First-principles data

orthorhombic MgCd<sub>3</sub>Se<sub>2</sub>S<sub>2</sub> (space group Cmm2, no. 35) by r2SCAN+D3(BJ)-ATM => relative permittivity ε<sub>r</sub> (electronic contribution, averaged over directions) 5.351, zero-frequency electronic refractive index (directional average) 2.313
monoclinic KNa<sub>2</sub>POS<sub>3</sub> (space group Cm, no. 8) by r2SCAN+D3(BJ)-ATM => relative permittivity ε<sub>r</sub> (electronic contribution, averaged over directions) 3.207, zero-frequency electronic refractive index (directional average) 1.791
cubic ZrRhAs (space group F-43m, no. 216) by PBEsol => relative permittivity ε<sub>r</sub> (electronic contribution, averaged over directions) 16.78, zero-frequency electronic refractive index (directional average) 4.096, optical anisotropy Δn (n<sub>e</sub> − n<sub>o</sub>) 0.000
hexagonal NaLiO<sub>2</sub> (space group P-6m2, no. 187) by r2SCAN+D3(BJ)-ATM => relative permittivity ε<sub>r</sub> (electronic contribution, averaged over directions) 2.623, zero-frequency electronic refractive index (directional average) 1.619, optical anisotropy Δn (n<sub>e</sub> − n<sub>o</sub>) 0.278